First-principles data

CCSD(T)//ωB97X-D3(BJ) run on PtClI(CO)2 + HI → PtI2(CO)2 + HCl (gas-phase protonolysis) (remark: the same calculation in ωB97M-V missed its lab check on activation energies; its basis overbinds saddles with such heavy atoms, so the barrier is probably too low) finished: 298 K activation enthalpy for the singlet channel measured from the separated-reactant asymptote = 47.8 kJ/mol
PBE0-D3(BJ)//ωB97X-D3(BJ) run on gas-phase conversion of the N,N'-dimethylacetamidinate complex Rh(Me-amd)(CO)2 to RhH(Me-amd)(GeH3)(CO)2 by oxidative addition of GeH4, Me-amd: N,N'-dimethylacetamidinate (remark: the same calculation in ωB97M-V missed its lab check on activation energies) finished: 298 K activation enthalpy for the singlet channel measured from the separated-reactant asymptote = 35.8 kJ/mol
PW6B95-D3(BJ)//ωB97X-D3(BJ) run on the gas-phase ligand exchange MoH2Cl2 + BH3 → MoH3Cl + BH2Cl (remark: not checked against measurements; the saddle lies below the separated products) finished: activation enthalpy at 298 K relative to the separated reactants on the triplet surface = -37.6 kJ/mol
PBE0-D3(BJ)//ωB97X-D3(BJ) run on the gas-phase protolysis SiHCl3 + CH3SH → SiCl3SCH3 + H2 (remark: the same calculation in ωB97M-V missed its lab check on activation energies) finished: 298 K activation enthalpy for the singlet channel measured from the separated-reactant asymptote = 156.5 kJ/mol
ωB97M-V//ωB97X-D3(BJ) run on WBr5 + CH3OH → W(CH3O)Br4 + HBr (gas-phase protonolysis) (remark: this method missed its lab check on activation energies; strong spin-orbit coupling is left out) finished: activation enthalpy ΔH‡ at 298 K for the doublet pathway from isolated reactants = -7.3 kJ/mol
CCSD(T)//ωB97X-D3(BJ) run on the gas-phase protolysis SiCl(CH3)3 + CH3C(O)OH → SiCl(CH3)2(OC(CH3)(O)) + CH4 (remark: the same calculation in ωB97M-V missed its lab check on activation energies) finished: 298 K activation enthalpy for the singlet channel measured from the separated-reactant asymptote = 151.6 kJ/mol
ωB97M-V//ωB97X-D3(BJ) run on gas-phase ligand-exchange reaction BCl(CH3)2 + Al(CH3)3 → B(CH3)3 + Al(CH3)2Cl (remark: not checked against measurements) finished: 298 K activation enthalpy for the singlet channel measured from the separated-reactant asymptote = -23.2 kJ/mol
ωB97M-V//ωB97X-D3(BJ) run on oxidative addition RhH(PF3)3(g) + NH3(g) → RhH2(NH2)(PF3)3(g) (remark: this method missed its lab check on activation energies; the saddle lies below the product) finished: 298 K activation enthalpy for the singlet channel measured from the separated-reactant asymptote = 127.2 kJ/mol
PBE0-D3(BJ)//ωB97X-D3(BJ) run on gas-phase reaction MoCp2 + Si(NH2)(OSiH3)3 → MoH(NHSi(OSiH3)3)Cp2, second reactant: a molecular model of an amino group on oxide; surface modeled: silicon oxynitride (remark: not checked against measurements) finished: 298 K activation enthalpy for the singlet channel measured from the separated-reactant asymptote = 28.2 kJ/mol
PW6B95-D3(BJ)//ωB97X-D3(BJ) run on gas-phase ligand exchange Ni(tmeda)Cl2 + SiH2I2 → Ni(tmeda)ClI + SiH2ClI, tmeda: tetramethylethylenediamine (remark: not checked against measurements) finished: activation enthalpy at 298 K relative to the separated reactants on the triplet surface = 21.0 kJ/mol
ωB97M-V//ωB97X-D3(BJ) run on BCl2I + HI → BClI2 + HCl (gas-phase protonolysis) (remark: this method missed its lab check on activation energies) finished: 298 K activation enthalpy for the singlet channel measured from the separated-reactant asymptote = 106.7 kJ/mol
r2SCAN-D4//ωB97X-D3(BJ) run on gas-phase addition pathway from OsO4 + HF to OsO3(OH)F (remark: not checked against measurements) finished: 298 K activation enthalpy for the singlet channel measured from the separated-reactant asymptote = 66.6 kJ/mol